Calculated properties

Calculations on a Ga atom (bonded to 4 O at 1.82 to 1.87 Å) (the lower in coupling of 2 such) in low-density amorphous InGaZnO4 (5.24 g/cm³) (defect-free, melt-quenched sample 6) with HSE06 on r²SCAN geometries (remark: such values missed their lab check; a learned potential made the glass) yield a quadrupole coupling C_Q of ⁷¹Ga of 13.1 MHz.